- orthorhombic dimolybdenum carbide (space group Pbcn), Ir in solid solution, chemical-potential range limited by precipitation of the pure elements or by vacancies forming spontaneously, without other compounds as competing phases: r2SCAN (remark: this method missed its lab check) equilibrium activation energy of diffusion by Mo vacancies, from its most stable site (Mo-rich) 4.72 eV, equilibrium activation energy of diffusion by Mo vacancies, from its most stable site (C-rich) 4.46 eV